Calculated properties

## Al2La4CsSi8 (P-3m1, #164)
r2SCAN meta-GGA results
shear modulus μ: 39 GPa
Young's modulus: 97 GPa